Simulation summary

## SiClCH3(ads) → CH3(ads) + SiCl(ads) on Mo(110)
rev-vdW-DF2 results
dTS(C-Si), breaking bond: 2.21 Å
rigid-slab imaginary frequency at the first-order saddle point, given as a positive number: 258 cm-1
total net Bader charge of the adsorbed species in the TS geometry: -0.61 e
ZPE correction to the forward barrier: -0.08 eV